DFT results

According to RPBE, SiO2 (silicon(IV) oxide) in P3_121 (low-quartz structure, tension ∥ [2-1-10], all other σ_ij = 0) (remark: past the peak, where the crystal may have given way) has a true stress at 30.6% tensile strain of 36.1 GPa.
At the DFT-r2SCAN level, AlN in P63mc (wurtzite structure, in tension along [10-10], other stresses relaxed) shows a true stress at 15% tensile strain of 43.2 GPa and a true stress at 15.6% tensile strain of 43.2 GPa.
At the DFT-PBEsol level, an ordered substitutional alloy with B occupying 1/16 of the Si sites in Si (elemental silicon) in Fd-3m (neutral Si15B supercell, space group F-43m, uniaxial tension along [111], all other stress components relaxed) shows a true stress at 1% tensile strain of 1.48 GPa, a true stress at 2.5% tensile strain of 3.73 GPa, a true stress at 5% tensile strain of 7.57 GPa, a true stress at 7.5% tensile strain of 11.3 GPa, a true stress at 10% tensile strain of 14.9 GPa and a true stress at 12.5% tensile strain of 17.8 GPa.
According to DFT-PBEsol, NiAl (nickel monoaluminide) in Pm-3m (constant hydrostatic P = 4 GPa, tension ∥ [111], other σ_ij relaxed, σ and ε referenced to the state under P alone) has a true stress at 1% tensile strain of 3.10 GPa, a true stress at 2.5% tensile strain of 7.24 GPa, a true stress at 5% tensile strain of 13.0 GPa, a true stress at 7.5% tensile strain of 17.5 GPa, a true stress at 10% tensile strain of 20.7 GPa and a true stress at 12.5% tensile strain of 23.0 GPa.
At the DFT-r2SCAN level, WSi2 in I4/mmm (C11b structure, under a constant hydrostatic pressure of 8 GPa, in tension along [001], other stresses relaxed, stress and strain counted from the hydrostatic state) (remark: past the first instability in r2SCAN) shows a true stress at 10% tensile strain of 38.8 GPa, a true stress at 12.5% tensile strain of 42.9 GPa, a true stress at 15% tensile strain of 44.9 GPa, a true stress at 17.5% tensile strain of 45.9 GPa, a true stress at 20% tensile strain of 45.5 GPa and a true stress at 22.5% tensile strain of 44.5 GPa.
According to DFT-PBEsol, Ir (iridium) in Fm-3m (uniaxial tension along [100] superimposed on a constant hydrostatic tensile stress of 2 GPa, other stress components relaxed, stress and strain relative to the hydrostatic state) has a true stress at 1% tensile strain of 4.86 GPa, a true stress at 2.5% tensile strain of 11.9 GPa, a true stress at 5% tensile strain of 22.5 GPa, a true stress at 7.5% tensile strain of 31.6 GPa and a true stress at 10% tensile strain of 38.9 GPa.
At the DFT-r2SCAN level, TiN (titanium(III) nitride) in Fm-3m (uniaxial tension along [100] superimposed on a constant hydrostatic tensile stress of 2 GPa, other stress components relaxed, stress and strain relative to the hydrostatic state) (remark: past the first instability in r2SCAN) shows a true stress at 10% tensile strain of 30.7 GPa, a true stress at 12.5% tensile strain of 32.4 GPa, a true stress at 15% tensile strain of 32.5 GPa and a true stress at 17.5% tensile strain of 31.6 GPa.
At the RPBE level, Ta (elemental tantalum) in Im-3m ([211] tensile deformation with full transverse and shear relaxation) shows a true stress at 15% tensile strain of 13.9 GPa, a true stress at 16.2% tensile strain of 13.9 GPa and a true stress at 16.6% tensile strain of 13.9 GPa.
According to DFT-PBEsol, Ga2O3 (gallia) in C2/m (monoclinic β-gallia structure with a > c > b and β = 104°, tensile loading in the [101] direction, all other stresses zero) has a true stress at 1% tensile strain of 1.23 GPa, a true stress at 2.5% tensile strain of 3.15 GPa, a true stress at 5% tensile strain of 6.24 GPa, a true stress at 7.5% tensile strain of 9.05 GPa, a true stress at 10% tensile strain of 11.3 GPa and a true stress at 11.3% tensile strain of 11.8 GPa.
According to DFT-r2SCAN, W in Im-3m (under a constant hydrostatic pressure of 8 GPa, in tension along [111], other stresses relaxed, stress and strain counted from the hydrostatic state) has a true stress at 15% tensile strain of 37.1 GPa, a true stress at 17.5% tensile strain of 40.7 GPa, a true stress at 20% tensile strain of 43.8 GPa, a true stress at 22.5% tensile strain of 46.0 GPa, a true stress at 25% tensile strain of 47.3 GPa and a true stress at 27.5% tensile strain of 46.3 GPa.
At the RPBE level, an ordered substitutional alloy with P occupying 1/4 of the As sites in GaAs (gallium monoarsenide) in F-43m (neutral Ga4As3P supercell, space group P-43m, uniaxial tension along [111], all other stress components relaxed) shows a true stress at 1% tensile strain of 1.18 GPa, a true stress at 2.5% tensile strain of 2.88 GPa, a true stress at 5% tensile strain of 5.40 GPa, a true stress at 7.5% tensile strain of 7.51 GPa, a true stress at 10% tensile strain of 9.09 GPa and a true stress at 12.5% tensile strain of 10.0 GPa.
According to DFT-PBEsol, C (carbon) in Fd-3m ([111] tensile deformation with full transverse and shear relaxation) has a true stress at 1% tensile strain of 11.7 GPa, a true stress at 2.5% tensile strain of 27.9 GPa, a true stress at 5% tensile strain of 51.1 GPa, a true stress at 7.5% tensile strain of 69.3 GPa, a true stress at 10% tensile strain of 82.1 GPa and a true stress at 12.5% tensile strain of 88.2 GPa.